Computed values

compound & case & functional & remark & nuclear quadrupole coupling constant C_Q of ⁷¹Ga [MHz] \\
\hline
amorphous InGaZnO4 of low density (4.75 g/cm³) & Ga atom (bonded to 4 O at 1.83 to 1.89 Å), defect-free, quenched sample 4 & LAK on r2SCAN geometries & such values missed their lab check; a learned potential made the glass & 14.9 \\